Simulation summary

compound, symmetry, theory, result
tetragonal Mn3Ba2As2O2, "I-4m2, no. 119", SOGGA, formation energy from the elements -1.3 eV/atom
orthorhombic ordered Sc0.5Ga0.5N, "Pmc2_1, no. 26", HSE06 hybrid DFT, computed electronic band gap 3.7 eV